DFT (LDA) run on cotunnite-type calcium dihydride(010) slab, t_film = 5.3 Å finished: electron affinity χ = 1.56 eV
DFT-PBE run on Al5N3As2(100) slab [I-4m2], t_film = 5.3 Å finished: γ_surf = 1.03 J/m2
DFT-PBE run on PbHg2Zn3Se6 [Cm], arsenic atom occupying a selenium lattice site (As_Se) (site 6 of 6), 16.7% As-doped finished: lattice parameter a = 15.21 Å, length of lattice vector b = 4.079 Å, unit-cell parameter c = 11.53 Å, average distance from the dopant site to its 4 nearest neighbors = 2.505 Å, atomic volume change ΔΩ/Ω0 = -0.360 %
PET-OMat-S+D3(BJ) (machine-learned potential) run on Sb4Se3STe2 [Pm] finished: incompressibility = 32 GPa
DFT-PBEsol run on SnGeO4 [Cmmm], (100) surface, 6.5 Å film finished: electron affinity χ = 7.02 eV
DFT-PBE run on MnNi2Ge2(001) slab [Cmcm], t_film = 14.9 Å finished: workfunction = 4.71 eV
PBE+rVV10L run on TiSnS4(110) slab [Imma], t_film = 7.6 Å finished: IP = 6.21 eV
rev-vdW-DF2 run on 3R-MoSe2 [R3m], sheet, 1 layer finished: cleavage energy Ecl = 0.38 J/m2